DFT results

Zn3Cu (space group P63/mmc) was studied in r²SCAN, where its DOS at the Fermi level equals 0.20 per eV per atom.
Y5Ir3 (space group P4/ncc) was studied in r²SCAN, where its DOS at the Fermi level equals 0.64 per eV per atom.
FeScC2 (space group P4/nmm) was studied in r²SCAN, where its DOS at the Fermi level equals 0.27 per eV per atom.
Ni14SiP (space group P4/mmm) was studied in r²SCAN, where its DOS at the Fermi level equals 1.27 per eV per atom.
ordered LaIn0.75Ga0.25 (space group P4/mmm) was studied in r²SCAN, where its DOS at the Fermi level equals 0.42 per eV per atom.
GaPdTi6N2 (space group Fm-3m) was studied in r²SCAN, where its DOS at the Fermi level equals 0.77 per eV per atom.
Within r²SCAN, Au2Y5Si2 (space group Cmce) is found to have a DOS at the Fermi level of 0.71 per eV per atom.
Al3Pd2 (space group I4/mmm) was studied in r²SCAN, where its DOS at the Fermi level equals 0.23 per eV per atom.